First-principles data

r2SCAN+rVV10 predicts that Ba6Sb2PSe (space group P21/c) has a Fermi-level DOS projected onto Ba 5d orbitals (per eV per Ba atom) of 0.40, a Fermi-level DOS projected onto Sb 5s orbitals (per eV per Sb atom) of 0.010, a Fermi-level DOS projected onto Sb 5p orbitals (per eV per Sb atom) of 0.084, a Fermi-level DOS projected onto P 3p orbitals (per eV per P atom) of 0.058 and a Fermi-level DOS projected onto Se 4p orbitals (per eV per Se atom) of 0.035.

DFT (r2SCAN) predicts that tetragonal Nb₂Pd₃ (space group No. 139) has a Fermi-level DOS projected onto Nb 4d orbitals (per eV per Nb atom) of 0.90 and a Fermi-level DOS projected onto Pd 4d orbitals (per eV per Pd atom) of 0.31.

DFT (r2SCAN) predicts that ZrMoCr (space group Imma) has a Fermi-level DOS projected onto Zr 4d orbitals (per eV per Zr atom) of 0.55, a Fermi-level DOS projected onto Mo 4d orbitals (per eV per Mo atom) of 0.35 and a Fermi-level DOS projected onto Cr 3d orbitals (per eV per Cr atom) of 0.52.

DFT (r2SCAN) predicts that orthorhombic HfZr₂NiRh₂In₃ (space group No. 38) has a Fermi-level DOS projected onto Hf 5d orbitals (per eV per Hf atom) of 0.43, a Fermi-level DOS projected onto Zr 4d orbitals (per eV per Zr atom) of 0.51, a Fermi-level DOS projected onto Ni 3d orbitals (per eV per Ni atom) of 0.36, a Fermi-level DOS projected onto Rh 4d orbitals (per eV per Rh atom) of 0.35, a Fermi-level DOS projected onto In 5s orbitals (per eV per In atom) of 0.018 and a Fermi-level DOS projected onto In 5p orbitals (per eV per In atom) of 0.29.

DFT (r2SCAN) predicts that hexagonal YZrB₄ (space group No. 191) has a Fermi-level DOS projected onto Y 4d orbitals (per eV per Y atom) of 0.53, a Fermi-level DOS projected onto Zr 4d orbitals (per eV per Zr atom) of 0.43 and a Fermi-level DOS projected onto B 2p orbitals (per eV per B atom) of 0.083.

r2SCAN+rVV10 gives orthorhombic Sb (space group No. 64) a Fermi-level DOS projected onto Sb 5s orbitals (per eV per Sb atom) of 0.012 and a Fermi-level DOS projected onto Sb 5p orbitals (per eV per Sb atom) of 0.071.

DFT (r2SCAN) gives tetragonal Y₅Co₄Si₁₀ (space group No. 127) a Fermi-level DOS projected onto Y 4d orbitals (per eV per Y atom) of 0.47, a Fermi-level DOS projected onto Co 3d orbitals (per eV per Co atom) of 0.69 and a Fermi-level DOS projected onto Si 3p orbitals (per eV per Si atom) of 0.22.

DFT (r2SCAN) gives SrLa5Zn6 (space group Cmmm) a Fermi-level DOS projected onto Sr 4d orbitals (per eV per Sr atom) of 0.72, a Fermi-level DOS projected onto La 5d orbitals (per eV per La atom) of 1.44, a Fermi-level DOS projected onto La 4f orbitals (per eV per La atom) of 0.14 and a Fermi-level DOS projected onto Zn 3d orbitals (per eV per Zn atom) of 0.017.

DFT (r2SCAN) gives rhombohedral NaCu₄Sb₂ (space group No. 166) a Fermi-level DOS projected onto Cu 3d orbitals (per eV per Cu atom) of 0.11, a Fermi-level DOS projected onto Sb 5s orbitals (per eV per Sb atom) of 0.017 and a Fermi-level DOS projected onto Sb 5p orbitals (per eV per Sb atom) of 0.50.

DFT (r2SCAN) predicts that orthorhombic V₁₂PtSi₃ (space group No. 47) has a Fermi-level DOS projected onto V 3d orbitals (per eV per V atom) of 1.09, a Fermi-level DOS projected onto Pt 5d orbitals (per eV per Pt atom) of 0.20 and a Fermi-level DOS projected onto Si 3p orbitals (per eV per Si atom) of 0.16.

DFT (r2SCAN) gives B2 NiIn a Fermi-level DOS projected onto Ni 3d orbitals (per eV per Ni atom) of 0.51, a Fermi-level DOS projected onto In 5s orbitals (per eV per In atom) of 0.047 and a Fermi-level DOS projected onto In 5p orbitals (per eV per In atom) of 0.24.

DFT (r2SCAN) gives tetragonal Hf₂TiRu (space group No. 123) a Fermi-level DOS projected onto Hf 5d orbitals (per eV per Hf atom) of 0.79, a Fermi-level DOS projected onto Ti 3d orbitals (per eV per Ti atom) of 1.11 and a Fermi-level DOS projected onto Ru 4d orbitals (per eV per Ru atom) of 0.41.

r2SCAN+rVV10 gives monoclinic TlCeNiSe₃ (space group No. 11) a Fermi-level DOS projected onto Tl 6s orbitals (per eV per Tl atom) of 0.004, a Fermi-level DOS projected onto Tl 6p orbitals (per eV per Tl atom) of 0.010, a Fermi-level DOS projected onto Ce 5d orbitals (per eV per Ce atom) of 0.030, a Fermi-level DOS projected onto Ce 4f orbitals (per eV per Ce atom) of 3.77, a Fermi-level DOS projected onto Ni 3d orbitals (per eV per Ni atom) of 0.38 and a Fermi-level DOS projected onto Se 4p orbitals (per eV per Se atom) of 0.053.

DFT (r2SCAN) predicts that hexagonal Sr₂Mg₁₂Pt₇ (space group No. 174) has a Fermi-level DOS projected onto Sr 4d orbitals (per eV per Sr atom) of 0.48 and a Fermi-level DOS projected onto Pt 5d orbitals (per eV per Pt atom) of 0.12.

r2SCAN+rVV10 gives tetragonal Ta₂Te (space group No. 129) a Fermi-level DOS projected onto Ta 5d orbitals (per eV per Ta atom) of 0.97, a Fermi-level DOS projected onto Te 5s orbitals (per eV per Te atom) of 0.030 and a Fermi-level DOS projected onto Te 5p orbitals (per eV per Te atom) of 0.29.

DFT (r2SCAN) predicts that orthorhombic Pd₄BiSe (space group No. 74) has a Fermi-level DOS projected onto Pd 4d orbitals (per eV per Pd atom) of 0.30, a Fermi-level DOS projected onto Bi 6s orbitals (per eV per Bi atom) of 0.051, a Fermi-level DOS projected onto Bi 6p orbitals (per eV per Bi atom) of 0.32 and a Fermi-level DOS projected onto Se 4p orbitals (per eV per Se atom) of 0.42.